We ran r²SCAN with spin–orbit coupling on Sn₅La₂ in No. 65 (r2SCAN structure, axes a < c < b) and found that its ballistic conductance per area (across the (001) plane) is 0.265 ×10¹⁵ S/m², its ballistic conductance per area (across the (100) plane) is 0.285 ×10¹⁵ S/m², its ballistic conductance per area (across the (010) plane) is 0.171 ×10¹⁵ S/m², its ballistic conductance per area (across the (110) plane) is 0.284 ×10¹⁵ S/m², its ballistic conductance per area (across the (101) plane) is 0.265 ×10¹⁵ S/m² and its ballistic conductance per area (across the (011) plane) is 0.265 ×10¹⁵ S/m².
When PtCaSi in No. 62 (r2SCAN structure, axes b < a < c) is calculated with DFT (r2SCAN), the ballistic conductance per area (across the (001) plane) is 0.423 ×10¹⁵ S/m², the ballistic conductance per area (across the (100) plane) is 0.375 ×10¹⁵ S/m², the ballistic conductance per area (across the (010) plane) is 0.552 ×10¹⁵ S/m², the ballistic conductance per area (across the (110) plane) is 0.510 ×10¹⁵ S/m², the ballistic conductance per area (across the (101) plane) is 0.430 ×10¹⁵ S/m² and the ballistic conductance per area (across the (011) plane) is 0.540 ×10¹⁵ S/m².
We ran DFT (PBEsol) on WY₃B₇ in No. 63 (r2SCAN structure, axes a < c < b) and found that its ballistic conductance per area (across the (001) plane) is 0.102 ×10¹⁵ S/m², its ballistic conductance per area (across the (100) plane) is 0.125 ×10¹⁵ S/m², its ballistic conductance per area (across the (010) plane) is 0.100 ×10¹⁵ S/m², its ballistic conductance per area (across the (110) plane) is 0.125 ×10¹⁵ S/m², its ballistic conductance per area (across the (101) plane) is 0.125 ×10¹⁵ S/m² and its ballistic conductance per area (across the (011) plane) is 0.103 ×10¹⁵ S/m².
When Mg₁₇Ba₂ in No. 166 (r2SCAN structure) is calculated with hybrid DFT (HSE06), the ballistic conductance per area (across the (0001) plane) is 0.376 ×10¹⁵ S/m², the ballistic conductance per area (across the (10-10) plane) is 0.332 ×10¹⁵ S/m², the ballistic conductance per area (across the (11-20) plane) is 0.329 ×10¹⁵ S/m² and the ballistic conductance per area (across the (10-11) plane) is 0.342 ×10¹⁵ S/m².
When Bi₃In₅ in No. 140 (r2SCAN structure) is calculated with DFT (r2SCAN) (remark: without dispersion, so weakly bound layers or chains may lie too far apart), the ballistic conductance per area (across the (001) plane) is 0.336 ×10¹⁵ S/m², the ballistic conductance per area (across the (100) plane) is 0.420 ×10¹⁵ S/m², the ballistic conductance per area (across the (110) plane) is 0.405 ×10¹⁵ S/m², the ballistic conductance per area (across the (101) plane) is 0.403 ×10¹⁵ S/m² and the ballistic conductance per area (across the (111) plane) is 0.404 ×10¹⁵ S/m².
We ran hybrid DFT (HSE06) on Au₂YSi₂ in No. 139 (r2SCAN structure) and found that its ballistic conductance per area (across the (001) plane) is 0.410 ×10¹⁵ S/m², its ballistic conductance per area (across the (100) plane) is 0.406 ×10¹⁵ S/m², its ballistic conductance per area (across the (110) plane) is 0.396 ×10¹⁵ S/m², its ballistic conductance per area (across the (101) plane) is 0.416 ×10¹⁵ S/m² and its ballistic conductance per area (across the (111) plane) is 0.404 ×10¹⁵ S/m².
We ran DFT (r2SCAN) on Sn₃Zr₅B in No. 193 (r2SCAN structure) and found that its ballistic conductance per area (across the (0001) plane) is 0.466 ×10¹⁵ S/m², its ballistic conductance per area (across the (10-10) plane) is 0.184 ×10¹⁵ S/m², its ballistic conductance per area (across the (11-20) plane) is 0.189 ×10¹⁵ S/m² and its ballistic conductance per area (across the (10-11) plane) is 0.402 ×10¹⁵ S/m².
When Sn₂Nb in No. 70 (r2SCAN structure, axes a < b < c) is calculated with hybrid DFT (HSE06), the ballistic conductance per area (across the (111) plane) is 0.360 ×10¹⁵ S/m².